First-principles data

Compound	Space group	Theory	Result
ordered ZrTa₂.₅Nb₀.₅O₆	P1	SevenNet-0 (machine-learned potential)	Hill shear modulus 41.40 GPa; E_Hill 110.7 GPa; maximum zone-centre phonon frequency ω_max of the modelled cell 633.0 cm-1; ΔE_mix vs. R3̄ ZrNb₃O₆ and R3̄ ZrTa₃O₆ -6.607 meV per atom; Poisson's ratio (Hill) 0.336; longitudinal wave velocity of the polycrystalline aggregate 4.589 km/s
ordered Na₀.₂K₀.₄Rb₀.₄F	C2/m	PET-MAD-S 1.6+D3(BJ) (machine-learned potential)	Hill shear modulus 16.99 GPa; E_Hill 43.74 GPa; Poisson's ratio (Hill) 0.288; longitudinal wave velocity of the polycrystalline aggregate 4.152 km/s; transverse sound velocity vt of the polycrystalline aggregate 2.267 km/s; Debye temperature (elastic) 284.9 K
ZrSiS	P4/nmm	r²SCAN	Hill shear modulus 87.68 GPa; E_Hill 214.9 GPa; elastic constant C11 262.6 GPa; elastic constant C12 78.98 GPa; elastic constant C13 81.73 GPa; elastic constant C33 181.5 GPa
ordered Ga₀.₂Al₀.₈P	I4̄m2	PET-OMAD-S+D3(BJ) (machine-learned potential)	Hill shear modulus 43.00 GPa; E_Hill 110.8 GPa; elastic constant C11 153.9 GPa; elastic constant C12 39.06 GPa; elastic constant C13 67.98 GPa; elastic constant C33 125.0 GPa
Cs₄Br₂IClF₄	Amm2	PET-MAD-S 1.6 (machine-learned potential)	Hill shear modulus 7.19 GPa; E_Hill 19.14 GPa; maximum zone-centre phonon frequency ω_max of the modelled cell 329.5 cm-1; ΔE_mix vs. I4mm Cs₂BrClF₂ and I4mm Cs₂BrIF₂ 4.035 meV per atom; Poisson's ratio (Hill) 0.330; longitudinal wave velocity of the polycrystalline aggregate 2.634 km/s
LuCdNO	Pmma	SevenNet-l3i5 (machine-learned potential)	Hill shear modulus 36.43 GPa; E_Hill 98.39 GPa; Poisson's ratio (Hill) 0.350; longitudinal wave velocity of the polycrystalline aggregate 4.335 km/s; transverse sound velocity vt of the polycrystalline aggregate 2.080 km/s; Debye temperature (elastic) 278.4 K
In₂BiKI₅Cl	P1	PET-MAD-S 1.6 (machine-learned potential)	Hill shear modulus 2.16 GPa; E_Hill 6.03 GPa; Poisson's ratio (Hill) 0.398; longitudinal wave velocity of the polycrystalline aggregate 1.730 km/s; transverse sound velocity vt of the polycrystalline aggregate 0.711 km/s; Debye temperature (elastic) 67.52 K
Ir₅V	Cmmm	MACE-MPA-0 (machine-learned potential)	Hill shear modulus 210.8 GPa; E_Hill 532.4 GPa; Poisson's ratio (Hill) 0.263; longitudinal wave velocity of the polycrystalline aggregate 5.778 km/s; transverse sound velocity vt of the polycrystalline aggregate 3.277 km/s; Debye temperature (elastic) 447.3 K
In5Al3P8	Cm	GFN1-xTB (tight binding)	Hill shear modulus 28.72 GPa; E_Hill 75.62 GPa; Poisson's ratio (Hill) 0.316; HV (empirical estimate) 4.337 GPa; longitudinal wave velocity of the polycrystalline aggregate 5.267 km/s; transverse sound velocity vt of the polycrystalline aggregate 2.730 km/s
Cd4SSe2Te	I-42m	PET-OMat-S (machine-learned potential)	Hill shear modulus 14.91 GPa; E_Hill 40.20 GPa; elastic constant C11 55.80 GPa; elastic constant C12 38.50 GPa; elastic constant C13 38.41 GPa; elastic constant C33 55.19 GPa
chalcopyrite MgGeAs₂	-	r²SCAN	Hill shear modulus 29.46 GPa; E_Hill 75.98 GPa; elastic constant C11 92.61 GPa; elastic constant C12 44.29 GPa; elastic constant C13 48.78 GPa; elastic constant C33 74.71 GPa
ZnPbSn₂SeTe₃	Amm2	PET-MAD-S 1.6 (machine-learned potential)	Hill shear modulus 12.93 GPa; E_Hill 33.26 GPa; maximum zone-centre phonon frequency ω_max of the modelled cell 153.6 cm-1; ΔE_mix vs. Amm2 Pb₃ZnSeTe₃ and Amm2 Sn₃ZnSeTe₃ -2.083 meV per atom; Poisson's ratio (Hill) 0.286; longitudinal wave velocity of the polycrystalline aggregate 2.615 km/s
Zr₂TiMgC	P4/mmm	PET-OMAD-S (machine-learned potential)	Hill shear modulus 76.65 GPa; E_Hill 189.0 GPa; elastic constant C11 249.2 GPa; elastic constant C12 52.30 GPa; elastic constant C13 52.06 GPa; elastic constant C33 249.1 GPa
Cu₃Ti	Pm3̄m	MACE-MPA-0 (machine-learned potential)	Hill shear modulus 29.44 GPa; E_Hill 81.20 GPa; elastic constant C11 126.7 GPa; elastic constant C12 104.8 GPa; elastic constant C44 55.51 GPa; Poisson's ratio (Hill) 0.379
VZnCaO₄	Imma	PET-OMat-S (machine-learned potential)	Hill shear modulus 39.40 GPa; E_Hill 100.7 GPa; maximum zone-centre phonon frequency ω_max of the modelled cell 701.0 cm-1; Poisson's ratio (Hill) 0.278; longitudinal wave velocity of the polycrystalline aggregate 5.604 km/s; transverse sound velocity vt of the polycrystalline aggregate 3.108 km/s
RhGdH₆	R3̄m	SevenNet-0 (machine-learned potential)	Hill shear modulus 18.05 GPa; E_Hill 49.51 GPa; elastic constant C11 90.18 GPa; elastic constant C12 56.53 GPa; elastic constant C13 44.48 GPa; elastic constant C33 104.9 GPa